Formula & Symmetry & Method & Result \\
\hline
Cd4Se3Te & Cmmm & HSE06 & ΔE$_f$ -0.5 eV per atom \\
Ag$_2$S$_3$Sc$_2$Se & C2, #5 & PBEsol0 & calculated minimum vertical band gap 3.724 eV \\